{"compound": "(100)-oriented orthorhombic ordered In₀.₄Ga₀.₆As surface", "space_group": "Imm2", "system": "6.3 Å thick film", "method": "DFT (PBE)", "mean nearest-neighbour distance [angstrom]": 2.529, "slab thickness between the outermost nuclei [angstrom]": 4.781, "minimum nearest-neighbour distance [angstrom]": 2.470}
{"compound": "ordered Hg₀.₄Zn₀.₆S", "system": "thin (112̄0)-oriented layer, thickness ≈ 8 Å, indices referred to the ordered cell, Te substituted for the outermost S", "method": "DFT (PBEsol)", "mean nearest-neighbour distance [angstrom]": 2.368, "distance between the outermost atomic planes [angstrom]": 7.537, "first-neighbor distance from a substitutional site to the film's host atoms [angstrom]": 2.550}
{"compound": "ZrSiC2", "space_group": "P63mc", "system": "(10-10) surface, 11.5 Å film", "method": "DFT (PBEsol)", "mean nearest-neighbour distance [angstrom]": 1.933, "slab thickness between the outermost nuclei [angstrom]": 11.13, "minimum nearest-neighbour distance [angstrom]": 1.792}
{"compound": "(001)-oriented cubic Co surface", "space_group": "Fd3̄m", "system": "7.6 Å thick film", "method": "DFT (PBE)", "mean nearest-neighbour distance [angstrom]": 2.342, "slab thickness between the outermost nuclei [angstrom]": 6.463, "minimum nearest-neighbour distance [angstrom]": 2.183}
{"compound": "CoCu", "space_group": "P-6m2", "system": "(11-20) surface, 6.1 Å film", "method": "DFT (PBEsol)", "mean nearest-neighbour distance [angstrom]": 2.359, "slab thickness between the outermost nuclei [angstrom]": 4.917, "minimum nearest-neighbour distance [angstrom]": 2.287}
{"compound": "(110)-oriented cubic Pt₂CuZn surface", "space_group": "Fm3̄m", "system": "6.4 Å thick film", "method": "DFT (PBEsol)", "mean nearest-neighbour distance [angstrom]": 2.566, "slab thickness between the outermost nuclei [angstrom]": 4.408, "minimum nearest-neighbour distance [angstrom]": 2.527}
{"compound": "SiO2", "space_group": "Pna21", "system": "(010) surface, 7.1 Å film", "method": "DFT (PBE)", "mean nearest-neighbour distance [angstrom]": 1.589, "slab thickness between the outermost nuclei [angstrom]": 6.134, "minimum nearest-neighbour distance [angstrom]": 1.524}
{"compound": "HgZnSe2", "space_group": "P3m1", "system": "(11-20) surface, 8.3 Å film", "method": "r2SCAN meta-GGA", "mean nearest-neighbour distance [angstrom]": 2.463, "slab thickness between the outermost nuclei [angstrom]": 7.008, "minimum nearest-neighbour distance [angstrom]": 2.387}
{"compound": "(110)-oriented monoclinic MnFeB₈ surface", "space_group": "P2/m", "system": "7.5 Å thick film", "method": "DFT (PBE)", "mean nearest-neighbour distance [angstrom]": 1.737, "slab thickness between the outermost nuclei [angstrom]": 6.093, "minimum nearest-neighbour distance [angstrom]": 1.628}
{"compound": "(112̄0)-oriented trigonal In₂NAs surface", "space_group": "P3m1", "system": "5.8 Å thick film", "method": "DFT (PBEsol)", "mean nearest-neighbour distance [angstrom]": 2.237, "slab thickness between the outermost nuclei [angstrom]": 4.847, "minimum nearest-neighbour distance [angstrom]": 2.069}
{"compound": "(112̄0)-oriented hexagonal Ti₂PBr surface", "space_group": "P6̄m2", "system": "5.1 Å thick film", "method": "DFT (PBE)", "mean nearest-neighbour distance [angstrom]": 2.467, "slab thickness between the outermost nuclei [angstrom]": 6.303, "minimum nearest-neighbour distance [angstrom]": 2.392}
{"compound": "(112̄0)-oriented hexagonal MoRu surface", "space_group": "P6̄m2", "system": "6.8 Å thick film", "method": "DFT (PBEsol)", "mean nearest-neighbour distance [angstrom]": 2.582, "slab thickness between the outermost nuclei [angstrom]": 5.284, "minimum nearest-neighbour distance [angstrom]": 2.556}
{"compound": "(001)-oriented monoclinic HfSnO₄ surface", "space_group": "P2₁/c", "system": "8.0 Å thick film", "method": "r2SCAN meta-GGA", "mean nearest-neighbour distance [angstrom]": 2.002, "slab thickness between the outermost nuclei [angstrom]": 6.848, "minimum nearest-neighbour distance [angstrom]": 1.938}
{"compound": "(112̄0)-oriented trigonal CrMoCN surface", "space_group": "P3m1", "system": "8.4 Å thick film", "method": "DFT (PBE)", "remark": "doubtful", "mean nearest-neighbour distance [angstrom]": 1.988, "slab thickness between the outermost nuclei [angstrom]": 6.944, "minimum nearest-neighbour distance [angstrom]": 1.859}
{"compound": "L10 NiFe", "space_group": "P4/mmm", "system": "(110) surface, 5.3 Å film", "method": "DFT (PBE)", "mean nearest-neighbour distance [angstrom]": 2.477, "slab thickness between the outermost nuclei [angstrom]": 3.503, "minimum nearest-neighbour distance [angstrom]": 2.466}
{"compound": "monoclinic BiSb₃SeTe₅", "space_group": "Cm", "system": "ultrathin sheet, 1L", "method": "PBE+D3(BJ)", "mean nearest-neighbour distance [angstrom]": 2.999, "distance between the outermost atomic planes [angstrom]": 7.432, "lattice parameter a [angstrom]": 4.225, "b-axis length [angstrom]": 7.320}
{"compound": "(100)-oriented orthorhombic ordered Ta₀.₅Nb₀.₅Sb surface", "space_group": "Imm2", "system": "9.2 Å thick film", "method": "DFT (PBEsol)", "mean nearest-neighbour distance [angstrom]": 2.757, "slab thickness between the outermost nuclei [angstrom]": 7.819, "minimum nearest-neighbour distance [angstrom]": 2.599}
{"compound": "monoclinic In₅GaSe₆", "space_group": "Cm", "system": "ultrathin sheet, 2-layer slab", "method": "r2SCAN+D3(BJ)", "mean nearest-neighbour distance [angstrom]": 2.594, "distance between the outermost atomic planes [angstrom]": 13.82, "mean layer spacing [angstrom]": 8.404}
{"compound": "TiAl4", "system": "(100) film, about 11 Å thick ({210} on the underlying cubic axes), with Ag for the outermost Al", "method": "DFT (PBE)", "mean nearest-neighbour distance [angstrom]": 2.680, "distance between the outermost atomic planes [angstrom]": 9.394, "first-neighbor distance from a substitutional site to the film's host atoms [angstrom]": 2.659}
{"compound": "(010)-oriented orthorhombic PtNiSi₂ surface", "space_group": "Pmc2₁", "system": "11.7 Å thick film", "method": "DFT (PBE)", "mean nearest-neighbour distance [angstrom]": 2.336, "slab thickness between the outermost nuclei [angstrom]": 10.43, "minimum nearest-neighbour distance [angstrom]": 2.286}
{"compound": "(001)-oriented cubic CsI surface", "space_group": "Fm3̄m", "system": "3.8 Å thick film", "method": "DFT (PBEsol)", "mean nearest-neighbour distance [angstrom]": 3.822, "slab thickness between the outermost nuclei [angstrom]": 0.000, "minimum nearest-neighbour distance [angstrom]": 3.822}
{"compound": "TaNbP2", "space_group": "P-6m2", "system": "(11-20) surface, 8.2 Å film", "method": "DFT (PBEsol)", "mean nearest-neighbour distance [angstrom]": 2.471, "slab thickness between the outermost nuclei [angstrom]": 6.621, "minimum nearest-neighbour distance [angstrom]": 2.441}
{"compound": "(112̄0)-oriented trigonal AuCuSnBi surface", "space_group": "P3m1", "system": "4.4 Å thick film", "method": "DFT (PBE)", "mean nearest-neighbour distance [angstrom]": 2.613, "slab thickness between the outermost nuclei [angstrom]": 2.736, "minimum nearest-neighbour distance [angstrom]": 2.580}
{"compound": "ordered Sn₀.₇₅Ge₀.₂₅Te₀.₅S₀.₅Se", "system": "ultrathin sheet", "method": "DFT (PBEsol)", "mean nearest-neighbour distance [angstrom]": 2.610, "distance between the outermost atomic planes [angstrom]": 3.526, "lattice parameter a [angstrom]": 7.410, "b-axis length [angstrom]": 13.16, "S–neighbour distance averaged over the 3 closest atoms [angstrom]": 2.552, "Te–neighbour distance averaged over the 3 closest atoms [angstrom]": 2.900}
{"compound": "In3GaP2As2", "space_group": "Cm", "system": "(010) surface, 6.2 Å film", "method": "DFT (PBEsol)", "mean nearest-neighbour distance [angstrom]": 2.472, "slab thickness between the outermost nuclei [angstrom]": 4.775, "minimum nearest-neighbour distance [angstrom]": 2.319}
{"compound": "ScAlO3", "space_group": "R3c", "system": "(11-20) surface, 10.1 Å film", "method": "r2SCAN meta-GGA", "mean nearest-neighbour distance [angstrom]": 1.896, "slab thickness between the outermost nuclei [angstrom]": 9.235, "minimum nearest-neighbour distance [angstrom]": 1.802}
{"compound": "V₂F₃Br₃", "system": "ultrathin sheet", "method": "r2SCAN meta-GGA", "mean nearest-neighbour distance [angstrom]": 2.190, "distance between the outermost atomic planes [angstrom]": 2.479, "lattice parameter a [angstrom]": 5.956, "F–neighbour distance averaged over the 2 closest atoms [angstrom]": 1.994}
{"compound": "CoSbS", "space_group": "Pbca", "system": "(001) surface, 5.8 Å film", "method": "DFT (PBEsol)", "mean nearest-neighbour distance [angstrom]": 2.253, "slab thickness between the outermost nuclei [angstrom]": 4.066, "minimum nearest-neighbour distance [angstrom]": 2.136}
{"compound": "CdZn2Te3", "space_group": "P3m1", "system": "(11-20) surface, 4.5 Å film", "method": "DFT (PBE)", "mean nearest-neighbour distance [angstrom]": 2.634, "slab thickness between the outermost nuclei [angstrom]": 2.996, "minimum nearest-neighbour distance [angstrom]": 2.594}
{"compound": "pyrite-type CdSe2", "space_group": "Pa-3", "system": "(001) surface, 10.1 Å film", "method": "DFT (PBE)", "mean nearest-neighbour distance [angstrom]": 2.528, "slab thickness between the outermost nuclei [angstrom]": 8.414, "minimum nearest-neighbour distance [angstrom]": 2.396}
{"compound": "(100)-oriented tetragonal B₂Te₅ surface", "space_group": "I4/m", "system": "12.0 Å thick film", "method": "DFT (PBE)", "mean nearest-neighbour distance [angstrom]": 2.367, "slab thickness between the outermost nuclei [angstrom]": 10.21, "minimum nearest-neighbour distance [angstrom]": 2.252}
{"compound": "wurtzite InAs", "space_group": "P63mc", "system": "(10-10) surface, 3.7 Å film", "method": "DFT (PBEsol)", "mean nearest-neighbour distance [angstrom]": 2.598, "slab thickness between the outermost nuclei [angstrom]": 2.022, "minimum nearest-neighbour distance [angstrom]": 2.598}